Simulation summary

formula & symmetry & theory & remark & energy relative to the composition-weighted average of TaC and MoC in their Fm$\bar{3}$m forms [meV atom⁻¹] \\
\hline
MoTaC$_2$ & P4/mmm & LDA & doubtful & 2.341 \\